- gaseous LiH⁺, doublet, in loosely held pieces, cation of: lithium hydride: ωB97X-D3(BJ) Hirshfeld charge on the Li atom 0.87 e, Hirshfeld charge on the H atom 0.13 e, Hirshfeld spin population on the Li atom 0.13, Hirshfeld spin population on the H atom 0.87
- gaseous Li(O2CH)⁻, doublet, anion of: (formato)lithium: ωB97X-D3(BJ) (remark: more diffuse functions might bind the anion more) Hirshfeld charge on the Li atom -0.34 e, Hirshfeld charge on the formato ligand -0.66 e, Hirshfeld spin population on the Li atom 0.97, Hirshfeld spin population on the formato ligand 0.03